When C16H18OS (P-1) is calculated with r2SCAN+rVV10, the electron density of states mass is 9.3 m_e, the effective density of conduction states at 300 K is 7.1e+20 per cm³, the distance to the next conduction band is 0.00 eV, the hole mass is 6.2 m_e, the hole density of states mass is 5.0 m_e and the effective density of valence states at 300 K is 2.8e+20 per cm³.